DFT results

amorphous In-Zn-O with In:Zn = 1:2, In atom (bonded to 6 O; 3.40 Å from the defect) at an O vacancy with two H 4.1 and 4.2 Å away (charge 0; as two H on metals; the missing O was bonded to 4 In; the metals nearest to the vacant site are In at 2.3 Å, In at 2.6 Å, In at 2.6 Å, In at 2.8 Å and Zn at 3.0 Å) | LAK on r2SCAN geometries (remark: such values missed their lab check, which had only other elements; a learned potential made the glass) | quadrupole coupling C_Q of ¹¹⁵In 286 MHz
atomic P on the Ru(10-10) surface, 1.4 P atoms/nm², most stable site | rev-vdW-DF2 | height of P above the clean surface's top atoms 1.24 Å | distance from P to the nearest Ru 2.37 Å | Bader charge of P -0.17 e
bare Ta(110) surface, surface Ta atom (bonded to 10 Ta, and to Cl of the adsorbate; 0.1 Å above the adsorbate-free surface's top heavy atom; one of 9 alike) beside the adsorbed product of the step WCl4* → WCl3* + Cl* (earlier: WCl5 dissociates at its bond to Cl), surface coverage 0.81 nm⁻² | PBEsol ΔSCF on r2SCAN+rVV10 geometries (remark: its lab check passed, but had no case like this; the product may have lower forms) | core-level Ta 4f7/2 binding energy (from the Fermi level, calibrated to one measured line) 22.01 eV | core-level Ta 4f7/2 binding-energy shift (relative to the substrate's own line) 0.45 eV
ligand redistribution HfF<sub>4</sub>(g) + BBr<sub>3</sub>(g) → HfBrF<sub>3</sub>(g) + BBr<sub>2</sub>F(g) | transition-state theory with Eckart tunneling on r2SCAN-D4//ωB97X-D3(BJ) (remark: not checked against measurements; part of the path wasn't followed, so the barrier may be higher; overstated, as the saddle lies below the reactants) | log10 of the rate constant in cm³ molecule⁻¹ s⁻¹ (100 °C, high-pressure limit) -13.2 | log10 of the rate constant in cm³ molecule⁻¹ s⁻¹ (200 °C, high-pressure limit) -13.4 | log10 of the rate constant in cm³ molecule⁻¹ s⁻¹ (300 °C, high-pressure limit) -13.5 | log10 of the rate constant in cm³ molecule⁻¹ s⁻¹ (400 °C, high-pressure limit) -13.6
aminated m-HfO<sub>2</sub>(001) (3.8 μ-NH<sub>2</sub> nm⁻², 3.8 μ-OH nm⁻²), surface Hf atom (bonded to 6 O, and to O of the adsorbate; 1.6 Å below the adsorbate-free surface's top heavy atom) beside reacted W(CO)6 (turned into C6H2NO6W (with NH2 from the slab, on Hf)), surface coverage 0.95 nm⁻² | HSE06 ΔSCF on r2SCAN+rVV10 geometries (remark: its lab check passed, but had no case like this; the surface is metastable, as it has a lower form; other products may be lower; less sure for a transition metal in a compound) | core-level Hf 4f7/2 binding-energy shift (relative to the substrate's own line) 0.04 eV
homogeneous gas-phase silylation step ScBr<sub>3</sub> + Si<sub>2</sub>Cl<sub>6</sub> → Sc(SiCl<sub>3</sub>)Br<sub>2</sub> + SiBrCl<sub>3</sub> | ωB97M-V//ωB97X-D3(BJ) (remark: not checked against measurements; an atom bridges the metal and another atom in the product) | reaction enthalpy at 298 K 58.5 kJ/mol | Gibbs energy of reaction at 100 °C and 1 bar 51.2 kJ/mol | Gibbs energy of reaction at 200 °C and 1 bar 48.8 kJ/mol | Gibbs energy of reaction at 300 °C and 1 bar 46.3 kJ/mol | Gibbs energy of reaction at 400 °C and 1 bar 43.8 kJ/mol
Al7BN8 [Cm], Cr on B's site, an ordered alloy | r2SCAN | unpaired electrons (charge +3) 0.0 | unpaired electrons (charge +2) 1 | unpaired electrons (charge +1) 2 | unpaired electrons (charge 0) 3 | unpaired electrons (charge -1) 4 | unpaired electrons (charge -2) 5
amorphous In-Ga-Zn oxide (In:Ga:Zn = 1:2:1), Zn atom (bonded to 4 O; 3.50 Å from the defect) at interstitial H (charge -1; as H on metal; nearest metals Ga at 1.7 Å, In at 2.1 Å, Zn at 3.5 Å, Ga at 3.6 Å and Ga at 3.8 Å) | r2SCAN (remark: not checked against measurements; a learned potential made the glass; usually not the lowest form at this charge; includes a lasting rearrangement of the glass; without the cell's charged background, about 0.2 eV higher per unit of positive charge; with the core hole its sign may differ) | initial-state Zn 1s binding-energy shift (relative to its element's mean in the defect-free film) -0.52 eV | initial-state Zn 1s binding-energy shift (relative to the same atom without the defect) -0.30 eV
MnCl<sub>2</sub> (10-14) surface, reaction Mn* + SMe2(g) → Mn(SMe2)* at a top Mn atom (originally bonded to 5 Cl), 1.58 nm² supercell | ωB97M-V//r2SCAN+rVV10 (remark: not checked against measurements) | reaction energy of the ligand's uptake -0.99 eV
amorphous Ga-Zn-O with Ga:Zn = 1:1, O atom (bonded to 2 Ga and 1 Zn at 1.87 to 1.95 Å), melt-quench model no. 8, without defects | r2SCAN (remark: such values missed their lab check; a learned potential made the glass) | quadrupole coupling C_Q of ¹⁷O 5.69 MHz | field-gradient asymmetry η 0.59
clean Si<sub>0.5</sub>Ge<sub>0.5</sub>(100)-p(2×2) with buckled dimers, Cl atom (in Cl3Ti; bonded to Ti, and to Si of the surface; one of 2 alike) of reacted TiCl4 (split into Cl3Ti (on Ge and Si) and Cl (on Si)), surface coverage 0.82 nm⁻² | HSE06 ΔSCF on r2SCAN+rVV10 geometries (remark: not checked against measurements; one random arrangement of the alloy; other products may be lower) | core-level Cl 2p3/2 binding-energy shift (relative to Cl bonded to Ti in gaseous TiCl4) -1.46 eV
amorphous 3:2:1 indium-gallium-zinc oxide, O atom (bonded to 2 In and 2 Zn; 2.53 Å from the defect) at an O vacancy holding one H (charge -1; as H on metal; the missing O was bonded to 1 In, 1 Ga and 2 Zn; nearest metals Ga at 1.8 Å, Zn at 1.8 Å, In at 2.4 Å, Zn at 2.4 Å and Ga at 2.6 Å) | HSE06 on r2SCAN geometries (remark: such values missed their lab check; a learned potential made the glass; it may ionize in a larger cell; metals trap two of the electrons, and in HSE06 such forms are almost never as stable as charge +1) | quadrupole coupling C_Q of ¹⁷O 2.48 MHz
α-Al<sub>2</sub>O<sub>3</sub> [R-3c], substitutional vanadium on the Al site, charge 0, spin 1, about C3 symmetry, nucleus: Al with 6 O at 1.85 to 1.97 Å, 3.52 Å from the atom with the most spin, mean of 6 alike | DD-PBE0 on HSE06 geometries (remark: the isotropic part lacks core polarization) | isotropic ²⁷Al hyperfine coupling a 2.79 MHz | axial ²⁷Al hyperfine coupling b (A∥ = a + 2b) 0.60 MHz
wurtzite-structure ZnO containing 4.17 at.% lithium and 4.17 at.% boron relative to total cations, zero stress, single Zn<sub>44</sub>Li<sub>2</sub>B<sub>2</sub>O<sub>48</sub> SQS, homogeneous polarization switching via the nonpolar h-BN-like phase | PBEsol (remark: not checked against measurements) | switching barrier 132.5 meV per formula unit | energy of the reversed state relative to the start, with the dopants left in place -1.8 meV per formula unit | spontaneous polarization (half the charge switched along c) 88.0 μC/cm²
hexagonal wurtzite-phase CdS, space group P6₃mc (No. 186), with Cl on 6.25% of the S sites (1.2×10^21 cm^-3), periodic impurity array (q = 0), undoped r2SCAN+rVV10 latt. params., w/o SOC | TASK on r2SCAN geometries (remark: the same calculation in HSE06 missed its lab check) | optical effective mass along c (undoped host with as many electrons in rigid bands) 0.495 m_e | optical effective mass perpendicular to c (undoped host with as many electrons in rigid bands) 0.549 m_e
4H-SiC [P6<sub>3</sub>mc], Ge-Si pair (Ge<sub>Si</sub>–Si<sub>C</sub>), hk configuration, Si(h) and C(k) sites, total magnetic moment 1 μ_B for q = +1 and 0 μ_B for q = 0 | r2SCAN (remark: the same atoms are lower as another defect; such values missed their lab check) | emission width at 0 K (electron capture at charge +1) 0.36 eV